DFT results

O vacancy near the interface of the (001) face of monoclinic ZrO2 on amorphous SiO2, z = 4.6 Å into a-SiO2 (z = 0 at interface 2), bonding neighbors: 2 Si; r2SCAN meta-GGA (remark: one site in one model; shallow levels aren't counted); thermodynamically stable charge state at EF = E_VBM of monoclinic ZrO2: 2 e; charge state of lowest formation energy, Fermi level at the CBM of monoclinic ZrO2: 0.00 e